(010)-oriented FeIr5 surface in Cm, monoclinic, 4.1 Å film
functional: DFT-r2SCAN
surface energy σ: 2.9 J m⁻²

Cu8Al in I4/mmm, (110) surface, 10.8 Å film
functional: WC
remark: doubtful: it includes the strain energy of another functional's geometry
surface energy σ: 1.8 J m⁻²

RuNi2Cu2 in R-3m, (11-20) surface, 5.1 Å film
functional: DFT-PBEsol
surface energy σ: 2.5 J m⁻²

(0001)-oriented Fe2Ni7 surface in P-31m, trigonal, 12.0 Å film
functional: DFT-HSE06
remark: doubtful: it includes the strain energy of another functional's geometry
surface energy σ: 1.6 J m⁻²

BaPdGe in P213, (110) surface, 14.3 Å film
functional: DFT-PBEsol
surface energy σ: 0.9 J m⁻²

ZrPd2Si2 in Cmc21, (010) surface, 22.4 Å film
functional: rev-vdW-DF2
remark: doubtful: it includes the strain energy of another functional's geometry
surface energy σ: 2.1 J m⁻²

Ta4Mo in I4/mmm, (001) surface, 8.2 Å film
functional: PET-OMAD-S (machine-learned potential)
surface energy σ: 2.9 J m⁻²

(010)-oriented GaAl2PSb2 surface in Cm, monoclinic, 6.3 Å film
functional: DFT-PBEsol
surface energy σ: 0.7 J m⁻²

TiFeCoGa in F-43m, (110) surface, 6.1 Å film
functional: DFT-r2SCAN
remark: doubtful
surface energy σ: 2.3 J m⁻²

(100)-oriented Ta5Co surface in C2/m, monoclinic, 4.8 Å film
functional: PBEsol+SOC
surface energy σ: 3.1 J m⁻²

(11-20)-oriented IrCo2Pt surface in R-3m, rhombohedral, 13.2 Å film
functional: DFT-r2SCAN
surface energy σ: 2.3 J m⁻²

(110)-oriented BaYAgSe3 surface in Cmcm, orthorhombic, 4.0 Å film
functional: r²SCAN+rVV10
surface energy σ: 0.8 J m⁻²

(11-20)-oriented BaNi2Si surface in R-3m, rhombohedral, 12.0 Å film
functional: DFT (LDA)
remark: doubtful: it includes the strain energy of another functional's geometry
surface energy σ: 1.5 J m⁻²

(110)-oriented RhPd8 surface in I4/mmm, tetragonal, 11.6 Å film
functional: DFT-HSE06
remark: doubtful: it includes the strain energy of another functional's geometry
surface energy σ: 1.4 J m⁻²

(110)-oriented Zr3AlN surface in Cmcm, orthorhombic, 9.6 Å film
functional: DFT-r2SCAN
surface energy σ: 2.2 J m⁻²

(110)-oriented Ti2CoZn surface in P4/mmm, tetragonal, 4.2 Å film
functional: SOGGA
remark: doubtful: it includes the strain energy of another functional's geometry
surface energy σ: 2.1 J m⁻²